Formula	Case	Method	Remark	Energy separation from the monolayer WS2 VBM up to the (+1/0) transition level [eV]
S substituting for O near the interface of amorphous HfO2 on single-layer WS2	interface 1, depth 0.7 Å into a-HfO2, 2 hafnium neighbors	r2SCAN+rVV10	one site in one model; a metastable level in HSE06; the same calculation in HSE06 missed its lab check	0.20